Calculated properties

We ran r²SCAN on shortite Na2Ca2(CO3)3 and found that its elastic constant (C44) is 35.2 GPa, its elastic constant (C55) is 30.1 GPa and its elastic constant (C66) is 30.3 GPa.
When hexagonal ErCo4B (#191) is calculated with r²SCAN, the elastic constant (C11) is 264 GPa, the elastic constant (C12) is 120 GPa, the elastic constant (C13) is 115 GPa, the elastic constant (C33) is 330 GPa and the elastic constant (C44) is 76.4 GPa.
When orthorhombic Y2Rh2Ir3B4 (#69) is calculated with r²SCAN, the elastic constant (C44) is 78.8 GPa, the elastic constant (C55) is 108 GPa and the elastic constant (C66) is 112 GPa.
We ran r²SCAN on orthorhombic BaZn2Al (#63) (remark: elastically unstable) and found that its elastic constant (C44) is -2.7 GPa, its elastic constant (C55) is 31.2 GPa and its elastic constant (C66) is 7.7 GPa.